Ir₃Zr₄ in R3̄m, rhombohedral; r²SCAN; elastic constant (C11) 244 GPa; elastic constant (C12) 141 GPa; elastic constant (C13) 137 GPa; elastic constant (C33) 223 GPa; elastic constant (C44) 60.2 GPa; elastic constant (C14) 13.5 GPa
C₈H₁₀CoN₄O₆S₂ in P1̄, triclinic; r2SCAN+rVV10; elastic constant (C24) -13.0 GPa; elastic constant (C25) 2.5 GPa; elastic constant (C26) -8.3 GPa; elastic constant (C34) -14.6 GPa; elastic constant (C35) -7.6 GPa; elastic constant (C36) 0.6 GPa
RhSr₂Zn₂ in C2/m, monoclinic; r²SCAN; elastic constant (C11) 49.7 GPa; elastic constant (C12) 24.5 GPa; elastic constant (C13) 24.2 GPa; elastic constant (C22) 63.7 GPa; elastic constant (C23) 38.4 GPa; elastic constant (C33) 73.5 GPa
H₁₂MoN₄O₄Pd in I4₁/amd, tetragonal; r2SCAN+rVV10; elastic constant (C11) 63.7 GPa; elastic constant (C12) 36.7 GPa; elastic constant (C13) 14.9 GPa; elastic constant (C33) 47.1 GPa; elastic constant (C44) 1.6 GPa; elastic constant (C66) 22.6 GPa
O₇Rh₂Sc₂ in Fd3̄m, cubic; r²SCAN; elastic constant (C11) 385 GPa; elastic constant (C12) 141 GPa; elastic constant (C44) 82.9 GPa
Ba₂Cr₂O₈Sr in P1, triclinic; r2SCAN+U; elastic constant (C24) 8.0 GPa; elastic constant (C25) 3.3 GPa; elastic constant (C26) 1.3 GPa; elastic constant (C34) 2.5 GPa; elastic constant (C35) -1.0 GPa; elastic constant (C36) 0.6 GPa
BaCu2O2 in I41/amd; r²SCAN; elastic constant (C11) 107 GPa; elastic constant (C12) 39.6 GPa; elastic constant (C13) 66.6 GPa; elastic constant (C33) 158 GPa; elastic constant (C44) 18.5 GPa; elastic constant (C66) 16.1 GPa
CuIrSr₆ in C2/m, monoclinic; r2SCAN+rVV10; elastic constant (C11) 37.2 GPa; elastic constant (C12) 8.1 GPa; elastic constant (C13) 12.1 GPa; elastic constant (C22) 24.9 GPa; elastic constant (C23) 8.8 GPa; elastic constant (C33) 33.9 GPa
C₁₈H₁₄N₄ in P1̄, triclinic; r2SCAN+rVV10; elastic constant (C45) 3.5 GPa; elastic constant (C46) 2.0 GPa; elastic constant (C56) 7.6 GPa
AsBiCa₂O₆ in Cmc2₁, orthorhombic; r²SCAN; elastic constant (C44) 35.8 GPa; elastic constant (C55) 36.0 GPa; elastic constant (C66) 14.6 GPa
CoFe₂Ti₃ in P4/mmm, tetragonal; r²SCAN; elastic constant (C11) 249 GPa; elastic constant (C12) 67.4 GPa; elastic constant (C13) 74.4 GPa; elastic constant (C33) 282 GPa; elastic constant (C44) 80.0 GPa; elastic constant (C66) 79.5 GPa
Al₃GaGe₂W₃ in C2, monoclinic; r²SCAN; elastic constant (C46) -1.2 GPa